Sr2Zn3Ga5 (P-4m2) was studied in r²SCAN, where its states at the Fermi level per eV per atom of its element (Sr 4d) equals 0.42, its states at the Fermi level per eV per atom of its element (Zn 3d) equals 0.011, its states at the Fermi level per eV per atom of its element (Ga 4s) equals 0.062 and its states at the Fermi level per eV per atom of its element (Ga 4p) equals 0.34.
Ti2OsPdSb2 (I-42d) was studied in r²SCAN, where its nearest neighbours (Ti–Os) equals 2.63 Å, its nearest neighbours (Os–Sb) equals 2.67 Å and its nearest neighbours (Pd–Sb) equals 2.67 Å.
Ni7Ga (Fm-3m) was studied in r²SCAN, where its log moment slope with log volume equals 0.99 and its hydrostatic bulk modulus equals 200 GPa.
BaInSn4 (Immm) was studied in r²SCAN, where its elastic constant (C11) equals 76.7 GPa, its elastic constant (C12) equals 21.7 GPa, its elastic constant (C13) equals 29.0 GPa, its elastic constant (C22) equals 75.6 GPa, its elastic constant (C23) equals 18.2 GPa and its elastic constant (C33) equals 47.7 GPa.
Within HSE, Li2PbSnCl8 (P-1) is found to have a calculated least direct gap of 3.66 eV, a calculated band gap with spin-orbit coupling of 3.50 eV and a calculated least direct gap with spin-orbit coupling of 3.64 eV.
AuBi2Se (R-3m) was studied in r2SCAN+rVV10, where its energy of formation equals -0.1 eV/atom.
Within r²SCAN, La2GaSi2 (C2/m) is found to have a resistivity times mean free path along worst axis of 46.2 ×10⁻¹⁶ Ω m².
Within r2SCAN + SOC, C5H9NO2PbS (P21) is found to have a valence spin splitting of 9 meV and a conduction spin splitting of 120 meV.
Within r2SCAN+rVV10, La2MgGaSe5 (Cmc21) is found to have a states at the Fermi level per eV per atom of its element (La 5d) of 0.48, a states at the Fermi level per eV per atom of its element (La 4f) of 0.16, a states at the Fermi level per eV per atom of its element (Ga 4s) of 0.19, a states at the Fermi level per eV per atom of its element (Ga 4p) of 0.086 and a states at the Fermi level per eV per atom of its element (Se 4p) of 0.053.
Within r2SCAN+rVV10, Pd2Bi3 (R-3c) is found to have a width of hyperbolic range of 0.00 eV and a mean interband ε2 from 800 to 2500 nm of 73.
Ba2AgBiO6 (Fm-3m) was studied in r²SCAN, where its highest NQR line (O) equals 3.22 MHz.
Within r2SCAN+rVV10, C10H6Cl6N2Zn (P-4b2) is found to have an electron mass (in the ab plane) of 3.2 m_e and an electron mass (along c) of 1.7 m_e.